Simulation summary

SCAN run on CoPt₇ (No. 225) (remark: doubtful: it includes the strain energy of another functional's geometry) finished: ΔE_mix vs. Fm-3m Co and Fm-3m Pt = -67.30 meV atom⁻¹
r²SCAN run on YNiAl₃(001) surface (No. 62), 5.3 Å film finished: surface energy σ = 1.8 J/m^2